DFT results

| formula | system | method | remark | Hirshfeld partial charge on the reacting nitrogen in the transition state [e] | Hirshfeld partial charge on the reacting oxygen in the transition state [e] | Hirshfeld partial charge on the reacting hydrogen in the transition state [e] |
|---|---|---|---|---|---|---|
| amorphous Si3N4 with NH2 and NH surface densities of 4.3 and 4.3 nm⁻² | etch step (*N)Si(OH)3 + H2O(g) → *NH + Si(OH)4(g) (H2O breaking the last Si-N back bond; once the site has reacted with 2 H2O), at the Si that starts bonded to O at 1.62, O at 1.64, O at 1.64 and N at 1.75 Å, whose 1.75 Å bond breaks, 1.16 nm² cell | r2SCAN+rVV10 | one patch of a glass that a learned potential made; one site of one small amorphous model; the surface is metastable, as it has a lower form | -0.32 | -0.18 | 0.09 |